Computed values

* dipolar dissociation (DD) channel e⁻ + Mo(O)H → H⁻ + [MoO]⁺ + e⁻ (gas phase): CCSD(T)//ωB97X-D3(BJ) (remark: not checked against measurements; some of this molecule's thresholds have a large triples correction; a ground state's spin is unsure) thermochemical threshold energy at 0 K 9.66 eV
* gas-phase dissociative ionization e⁻ + iPrOH → CH3CHOH⁺ + CH3 + 2 e⁻, parent molecule: isopropanol: B2GP-PLYP-D3(BJ)//ωB97X-D3(BJ) (remark: this method's mean absolute error is over its lab check's limit) thermochemical threshold energy at 0 K 10.24 eV
* electron-induced fragmentation of a free Mg(O2CH) molecule into a singly charged magnesium cation, neutral O2CH and 2 outgoing electrons: PBE0-D3(BJ)//ωB97X-D3(BJ) (remark: not checked against measurements) thermochemical threshold energy at 0 K 11.19 eV
* gas-phase dissociative ionization e⁻ + GaMeBr2 → GaBr2⁺ + CH3 + 2 e⁻: CCSD(T)//ωB97X-D3(BJ) (remark: not checked against measurements) thermochemical threshold energy at 0 K 10.95 eV
* the gas-phase dissociative electron attachment e⁻ + Ga(OH) → Ga + OH⁻: r2SCAN-D4//ωB97X-D3(BJ) (remark: not checked against measurements) thermochemical threshold energy at 0 K 3.01 eV
* gas-phase dissociative electron attachment e⁻ + Te(vinyl)2 → Te(vinyl) + C2H3⁻: CCSD(T)//ωB97X-D3(BJ) (remark: not checked against measurements) thermochemical threshold energy at 0 K 1.94 eV
* gas-phase dissociative electron attachment e⁻ + GeMe(OMe)2 → GeMe(OMe) + OCH3⁻: B2GP-PLYP-D3(BJ)//ωB97X-D3(BJ) (remark: not checked against measurements) thermochemical threshold energy at 0 K 0.68 eV
* negative-ion formation pathway Pt(OH) + e⁻ → OH⁻ + Pt in the gas phase: B2GP-PLYP-D3(BJ)//ωB97X-D3(BJ) (remark: not checked against measurements; a ground state's spin is unsure) thermochemical threshold energy at 0 K 1.25 eV
* gas-phase ion-pair formation e⁻ + AlMe2(OtBu) → AlMe(OtBu)⁺ + CH3⁻ + e⁻: B2GP-PLYP-D3(BJ)//ωB97X-D3(BJ) (remark: not checked against measurements) thermochemical threshold energy at 0 K 9.62 eV
* the gas-phase dissociative electron attachment e⁻ + AlCl2(OH2) → AlCl2⁻ + H2O: CCSD(T)//ωB97X-D3(BJ) (remark: not checked against measurements) thermochemical threshold energy at 0 K -1.53 eV
* gas-phase dissociative electron attachment e⁻ + TaCl4(OPh) → TaCl4 + OPh⁻: ωB97M-V//ωB97X-D3(BJ) (remark: not checked against measurements) thermochemical threshold energy at 0 K 0.97 eV
* the gas-phase ion-pair formation e⁻ + GaMe2F → GaMeF⁺ + CH3⁻ + e⁻: CCSD(T)//ωB97X-D3(BJ) (remark: not checked against measurements) thermochemical threshold energy at 0 K 10.50 eV